Simulation summary

Within DFT-r2SCAN, monoclinic LiAcUO5 (space group C2/c, no. 15) is found to have a calculated bandgap of 2.1 eV. Within r²SCAN+rVV10, triclinic C12H12Eu2O16 (space group P-1, no. 2) is found to have a Eu atomic magnetic moment μ(Eu) of 5.98 μ_B. La2NiIr3 (space group R-3m) was studied in DFT-r2SCAN, where its modulus of the nickel nuclear quadrupole coupling e²Qq/h equals 5.86 MHz and its highest Ni NQR frequency equals 2.93 MHz. tetragonal Zr10WSb5 (space group I422, no. 97) was studied in DFT-r2SCAN, where its bulk modulus B equals 118 GPa. Within r²SCAN+U, rhombohedral ZnMnSn2O6 (space group R3, no. 146) is found to have a magnetic moment per atom of 0.0 μB per atom. Within r²SCAN+rVV10, monoclinic Sb2OSe2 (space group C2/m, no. 12) is found to have a valence-band density-of-states effective mass of 3.9 m₀, an effective density of states for holes at T = 300 K of 2e+20 per cm³ and a ΔE(VB1–VB2) of 0.06 eV. Sr2Rh2Cu (space group Immm) was studied in DFT-r2SCAN, where its plasma frequency ωp equals 3.23 eV, its √⟨v_F²⟩ equals 4.63 ×10⁵ m/s, its ρ0λ product equals 25.2 ×10⁻¹⁶ Ω m², its lowest plasma frequency ωp equals 1.91 eV, its largest principal plasma frequency equals 4.79 eV and its resistivity × MFP along the best axis equals 12.8 ×10⁻¹⁶ Ω m². monoclinic RbCrP2Se3S4 (space group C2, no. 5) was studied in r²SCAN+rVV10, where its Se 4p-band center vs. VBM (occupied states) equals -2.31 eV, its number of electrons in occupied 3p states per S atom equals 4.6 and its S 3p-band center vs. VBM (occupied states) equals -2.55 eV.